Computed values

1. HfSn2S4Se2, sheet, +2.4% biaxial strain in its plane: GLLB-SC computed band gap 1.59 eV
2. Sb2Se2Te, sheet: HSE06@PBE computed band gap 1.11 eV
3. SnCdTiTe4 (R3m): r2SCAN meta-GGA computed band gap 0.00 eV
4. ordered Ge0.5Si0.5O2 (Cmmm, no. 65), applied [010]–[100] shear of +1.5%: HSE06@PBE computed band gap 4.63 eV